Computed values

We ran DFT-LDA on strontiofluorite (strontium fluoride) and found that its static dielectric constant ε_0 is 6.6. Experiment gives it a static permittivity of 6.5 (300 K, at 500 Hz-100 GHz).